Crystal	Space group	System	Theory	Remark	Result	measured
UAs₂	Pnma, orthorhombic	+2.4% biaxial strain in the (100) plane	PBEsol	-	mean density of states in a window of roughly ±0.4 eV centred on E_F 1.934 states/eV per atom; spin polarization near E_F 79.45 %; largest atomic spin magnetic moment 1.750 μB; strain-induced change in total energy 8.088 meV/atom; average of the two in-plane principal stresses (tension taken as positive) 2.463 GPa	unstrained UAs2 (tetragonal, P4/nmm): ordered moment = 1.6 μB (for U, neutron diffraction)
Ba₂LaCoO₆	Fm-3m, cubic	-1% biaxial strain in the (001) plane	r²SCAN+SOC	-	mean density of states in a window of roughly ±0.2 eV centred on E_F 0.524 states/eV per atom; largest atomic spin magnetic moment 1.474 μB; largest single-atom μ_orb (magnitude) 0.085 μB	-
C₃H₅N₉	P-1, triclinic	-3% biaxial strain in the (001) plane	rVV10	-	electron effective mass m* 2.40 m_0	-
CrRh4RuAl2	P4/mmm	-	SevenNet-l3i5 (machine-learned potential)	-	average volume per atom 13.9 A^3/atom	-
TaNbMn₂Ni₄	P4/mmm, tetragonal	+1% uniaxial strain along [001]	PBEsol	-	average volume per atom 12.2 A^3/atom	-
Mg5ZrTa3	C2/c	-	HSE06	doubtful: it includes the strain energy of another functional's geometry	ΔH_f 0.13 eV atom⁻¹	-
ScIrCoB₂	I-4m2, tetragonal	-	HSE06	-	mean density of states in a window of roughly ±0.2 eV centred on E_F 0.285 states/eV per atom; G_H 134.2 GPa; Young's modulus (Voigt–Reuss–Hill average) 328.1 GPa; C11 391.5 GPa; C12 147.9 GPa; C13 110.9 GPa	-
W₄NbMo₅	P4/mmm, tetragonal	on the lattice of Ta4NbMo5	vdW-DF-C09	doubtful	mean density of states in a window of roughly ±0.2 eV centred on E_F 0.623 states/eV per atom	-